Compound & Space group & Case & Method & Remark & Result \\
\hline
cassiterite (SnO$_{2}$) & - & tin monovacancy complexed with a tantalum atom occupying a tin lattice site, charge -2, spin 1/2, about C1 symmetry, nucleus: Sn with 6 O at 2.02 to 2.08 Å, 2.07 Å from the atom with the most spin & PBEsol on HSE06 geometries & - & Voronoi spin population of the atom -0.006 electrons \\
o-HfO$_{2}$ & Pca2$_{1}$ & tantalum atom occupying a hafnium lattice site complexed with a lanthanum atom occupying a hafnium lattice site, charge +1, spin 1/2, about C1 symmetry, nucleus: Hf with 7 O at 2.02 to 2.24 Å, 2.09 Å from the atom with the most spin & r2SCAN on HSE06 geometries & a lower, rearranged state exists; the electron may be partly the host's own & Voronoi spin population of the atom -0.011 electrons \\
monoclinic ZrO$_{2}$ & P2$_{1}$/c & chromium atom occupying a zirconium lattice site, charge +1, spin 1/2, about C1 symmetry, nucleus: Zr with 7 O at 2.03 to 2.30 Å, 3.13 Å from the atom with the most spin & HSE06 hybrid DFT & - & Voronoi spin population of the atom 0.005 electrons; s-projected spin magnetization within the atom's PAW sphere 0.003 electrons; spin-up minus spin-down p occupation in the atom's PAW sphere 0.001 electrons; d contribution to the site's PAW-sphere spin magnetisation 0.002 electrons \\
zinc-blende GaP & F$\bar{4}$3m & gallium monovacancy complexed with a sulfur atom occupying a phosphorus lattice site, charge -1, spin 1/2, about Cs symmetry, nucleus: P with 4 Ga at 2.36 to 2.38 Å, 3.97 Å from the atom with the most spin, mean of 2 alike & DD-PBE0 on HSE06 geometries & - & Voronoi spin population of the atom 0.021 electrons \\
zircon-type HfSiO$_{4}$ & - & silicon-on-hafnium antisite defect complexed with a silicon-on-hafnium antisite defect, charge +1, spin 1/2, about C1 symmetry, nucleus: Hf with 8 O at 2.07 to 2.30 Å, 4.23 Å from the atom with the most spin & PBEsol on HSE06 geometries & - & Voronoi spin population of the atom 0.000 electrons \\
HfZrO$_{4}$ & Pc & titanium atom occupying a hafnium lattice site complexed with a fluorine atom occupying an oxygen lattice site, polar orthorhombic phase, Hf and Zr in alternate (001) planes, charge -1, spin 1, on the O site with 2 Hf and 1 Zr at a mean 2.11 Å, about C1 symmetry, nucleus: Hf with 7 O at 2.06 to 2.22 Å, 3.38 Å from the atom with the most spin & HSE06 hybrid DFT & - & Voronoi spin population of the atom 0.007 electrons; d contribution to the site's PAW-sphere spin magnetisation 0.006 electrons \\
4H-SiC & - & phosphorus atom occupying a silicon lattice site complexed with a magnesium atom occupying a silicon lattice site, 4H polytype, charge +1, spin 1, on the quasi-cubic site of Si and the quasi-cubic site of Si, about C1 symmetry, nucleus: C with 3 Si at 1.85 to 1.87 Å and 1 Mg at 2.15 Å, with the most spin & r2SCAN on HSE06 geometries & - & Voronoi spin population of the atom 0.484 electrons \\
hexagonal La2O3 & P-3m1 & Co on La's site, charge -2, spin 1, about C1 symmetry, nucleus: La with 7 O at 2.33 to 2.99 Å, 3.43 Å from the atom with the most spin, mean of 2 alike & PBEsol on HSE06 geometries & - & Voronoi spin population of the atom -0.004 electrons \\
Si-I & - & substitutional selenium dopant complexed with a substitutional indium dopant, charge 0, spin 1/2, about C3v symmetry, nucleus: Se with 3 Si at 2.48 Å and 1 In at 2.74 Å, part of the defect, 2.48 Å from the atom with the most spin & PBEsol on HSE06 geometries & probably depends on the cell's size & Voronoi spin population of the atom 0.038 electrons \\
zinc-blende GaAs & - & gallium-on-arsenic antisite defect complexed with a boron atom occupying a gallium lattice site, charge +1, spin 1/2, about Cs symmetry, nucleus: Ga with 4 As at 2.45 to 2.48 Å, 6.08 Å from the atom with the most spin, mean of 2 alike & DD-PBE0 on HSE06 geometries & probably depends on the cell's size & Voronoi spin population of the atom 0.014 electrons \\
β-Si$_{3}$N$_{4}$ & - & iridium atom occupying a silicon lattice site, charge -2, spin 1/2, about C1 symmetry, nucleus: Si with 4 N at 1.64 to 1.76 Å, 3.12 Å from the atom with the most spin & PBEsol on HSE06 geometries & the ground state is unsure & Voronoi spin population of the atom 0.013 electrons \\
wurtzite GaN & P6$_{3}$mc & manganese atom occupying a gallium lattice site complexed with a magnesium atom occupying a gallium lattice site, charge +1, spin 1, about Cs symmetry, nucleus: Mn with 4 N at 1.76 to 1.82 Å, part of the defect and with the most spin & DD-PBE0 on HSE06 geometries & - & Voronoi spin population of the atom 2.062 electrons \\